According to transition-state theory on HSE06-D3(BJ)//r²SCAN+rVV10, the reaction O-[C3H9Si]* + SiH2I2 → O-SiH2I* + [C3H9Si]I at a full inhibitor layer of (dimethylamino)trimethylsilane (bound by SiMe3(NMe2) + H* → SiC3H9* + C2H7N; 0.7 per nm²) on methylated amorphous SiO₂ with 2.8 Si-CH₃/nm² and 1.4 OH/nm² (model of SiOCH) (cell footprint 1.45 nm², gas pressure set to 10 Pa) (remark: not checked against measurements; one patch of a glass that a learned potential made; the slab may have a lower form; with estimated vibrations) has a log10(r_net / s⁻¹) per site at 250 °C, competing reactions neglected of -17.6, a log10(r_net / s⁻¹) per site at 400 °C, competing reactions neglected of -13.9 and a log10(r_net / s⁻¹) per site at 550 °C, competing reactions neglected of -11.5. At the ωB97M-V/SMD//B3LYP-D4 with no outer waters level, aqueous [Ru(OH)(H2O)5]²⁺ (octahedral, doublet) shows a WBI(Ru–OH) of 0.81, a lowest Ru–O(H2O) WBI of 0.28 and a maximum ruthenium–water bond order (Wiberg) of 0.36. At the scalar-relativistic LDA level, a free pair of neutral nickel and arsenic atoms (lowest potential curve found, separated-atom asymptote set to zero) (remark: not checked against measurements) shows a pair interaction energy at an interatomic distance of 1.2 Å of 31.80 eV, a pair interaction energy at an interatomic distance of 1.3 Å of 17.87 eV, a pair interaction energy at an interatomic distance of 1.4 Å of 9.038 eV, a pair interaction energy at an interatomic distance of 1.5 Å of 3.521 eV, a pair interaction energy at an interatomic distance of 1.6 Å of 0.111 eV and a pair interaction energy at an interatomic distance of 1.8 Å of -3.088 eV. According to HISS, substitutional W on an Ga site with added H near the amorphous HfO₂/amorphous InGa₃Zn₂O₈ interface (1.5 Å deep in a-InGa₃Zn₂O₈, measured from interface 1) (remark: one site in one model; shallow levels aren't counted; includes a wider rearrangement of the stack) has a lowest-formation-energy charge state with the Fermi level at the valence band edge of amorphous InGa₃Zn₂O₈ of 4 e and a charge state of lowest formation energy at the conduction band minimum of amorphous InGa₃Zn₂O₈ of 3 e. According to r²SCAN+rVV10//rev-vdW-DF2, the decomposition of surface-bound CH₂C(O)O to surface-bound CHC(O)O and hydrogen adatom on Mo(110) (remark: the same calculation in rev-vdW-DF2 missed its lab check) has a forward activation barrier from the adsorbed reactant of 1.20 eV. According to ωB97M-V//ωB97X-D3(BJ), the gas-phase dissociation SiH3SiH⁻ → Si(SiH3) + H⁻ (remark: not checked against measurements) has a dissociation energy D_0 of 4.00 eV. At the r²SCAN+rVV10 level, a β-Ga₂O₃(100) slab in vacuum (6 cation layers, bulk space group C2/m) (hkl for a 12.2 × 3.0 × 5.8 Å cell, 2×1 in-plane cell, +2 HCl per face per 35 Å²) (remark: not checked against measurements) shows an average cation Bader charge in cation layer 1 from the surface (averaged over both surfaces) of 1.92 e, an average cation Bader charge in cation layer 2 from the surface (averaged over both surfaces) of 1.95 e and an average cation Bader charge in cation layer 3 from the surface (averaged over both surfaces) of 1.96 e. At the ωB97M-V//ωB97X-D3(BJ) level, gaseous MnH(CO)⁻ (quartet, anion of: carbonylhydridomanganese) (remark: spin-contaminated) shows an E(sextet) − E(quartet) of 0.35 eV. According to RPBE//rev-vdW-DF2, the reaction HCHO* → HCO* + H* on Ir(111) precovered with 1.9 (MeCp) per nm² (1.61 nm² cell) (remark: the saddle is mainly another motion than the bond's breaking) has a forward activation barrier from the adsorbed reactant of 0.16 eV and a reverse activation barrier from the separately adsorbed products of 0.72 eV. At the HSE06 on r²SCAN geometries level, InP (F-43m) with Si on 3.7% of the In sites (7.3×10²⁰ cm⁻³) (periodic array of neutral dopants, at the undoped r2SCAN+rVV10 lattice, no spin-orbit coupling) (remark: this method missed its lab check) shows a computed ΔEg (undoped host, same electron density, jellium background) of -0.043 eV. At the r2SCAN level, low-density amorphous InGaZnO₄ (mass density 5.53 g/cm³) containing an O_i defect (at a site where it rests at charge 0 as a peroxide ion, with O bonded to Ga at 1.91 Å, Zn at 2.02 Å, and O bonded to Zn at 1.90 Å, In at 2.20 Å, Fermi level at the conduction band minimum, against ½O2) (remark: a learned potential made the glass; not checked against measurements, and a related check on crystals missed; a single hole may be bound too weakly; one site in one model; includes a lasting rearrangement of the glass; a lower form of another sort isn't counted) shows an energy of formation for charge state -1 of 0.12 eV. According to rev-vdW-DF2//r²SCAN+rVV10, the reaction [C6H5N]H* + HfCl4 → [C6H5N]HfCl3* + HCl at a full inhibitor layer of aniline (bound by aniline → C6H6N* + ½ H2; 2.0 per nm²) on bare Co(0001) (1.47 nm² cell) (remark: not checked against measurements; from a constrained structure, not a true saddle; the true top may be higher) has an energy of the transition state with respect to the separated reactants of -0.49 eV and an activation barrier from the adsorbed state of 1.30 eV.